Computed values

crystal; space group; theory; result
CsBCl4; I41/amd; r2SCAN+rVV10; magnetic moment per atom 0.00 Bohr magnetons per atom
rhombohedral aluminium carbide; R-3m; r2SCAN+rVV10; "electron effective mass for density of states calculations 0.97 m₀; electron effective mass in the lightest direction 0.28 m₀; largest principal value of the conduction-band effective mass tensor 1.08 m₀; splitting between the lowest and next conduction bands at the conduction band minimum 1.61 eV; valence-band DOS effective mass 3.98 m₀; hole effective mass in the lightest direction 1.37 m₀"
Ir2SnAsSe2; Pm; r2SCAN+rVV10; formation energy per atom -0.46 eV/atom
ZnMgLi2Sb2; Pmc21; HSE06; "calculated minimum direct energy gap 1.00 eV; volumetric mass density 4.34 g/cm3; energy above the convex hull of competing phases 58 meV atom⁻¹"
RhLi2Si; F-43m; PBEsol; "electron-phonon-coupling-weighted log-average phonon energy 19.1 meV; λL (clean limit) 33 nm; superconducting coherence length in the clean limit 1248 nm; twice the first moment of the Eliashberg function α²F(ω) 323 meV²"
Hf4Al3; P6/mmm; PBEsol, Reuss's bound at 300 K; PBEsol-calculated K_Reuss at 300 K 118.4 GPa
Zr4CON2; Pmmm; PBE; formation energy per atom -1.73 eV/atom
Tl4OBr2; P21/m; r2SCAN; CBM effective mass 0.26 m₀
Al4InSb5; Imm2; HSE06; calculated minimum direct energy gap 1.68 eV
PbHgNa2; F-43m; PBEsol with the coupling to phonons; Sommerfeld constant γ 2.46 mJ/(mol K²)
HgBiO2Br; P21/m; r2SCAN+D4; "electron effective mass for density of states calculations 0.90 m₀; smallest splitting between the lowest and next conduction bands near the conduction band minimum 1.15 eV; electron effective mass in the lightest direction 0.47 m₀; largest principal value of the conduction-band effective mass tensor 1.42 m₀; splitting between the lowest and next conduction bands at the conduction band minimum 1.47 eV; valence-band DOS effective mass 2.23 m₀"
Cu2Li3S3; R-3m; r2SCAN, for the best-conducting or the mean polarisation; lowest plasmon energy (best-conducting or mean polarization) 1.88 eV